RPBE on rescaled r²SCAN geometries predicts that a suspended 0.81 nm diameter [110]-oriented nanowire of cubic NiSi2 [Fm-3m] (15 atoms/cell, cell formula Ni5Si10, 300 K, I ∥ wire axis) (remark: not checked against measurements; run without spin, though it may be magnetic) has a ballistic conductance at E − E_F = -0.2 eV of 3.00 G₀, a ballistic conductance at E − E_F = -0.1 eV of 3.03 G₀, a ballistic conductance at E − E_F = +0.1 eV of 5.43 G₀ and a ballistic conductance at E − E_F = +0.2 eV of 4.96 G₀.
RPBE on rescaled r²SCAN geometries predicts that a suspended 0.59 nm diameter [111]-oriented nanowire of cubic PtAl [P2_13] (16 atoms/cell, cell formula Al8Pt8, 300 K, I ∥ wire axis) (remark: not checked against measurements; partly reconstructed from the ideal cut) has a ballistic conductance of 1.26 G₀, an area-normalized ballistic conductance of 0.347 ×10¹⁵ S/m², a ballistic conductance per unit area relative to bulk of 1.49 and a conductivity ratio σ/σ_bulk assuming equal, constant relaxation times of 0.808.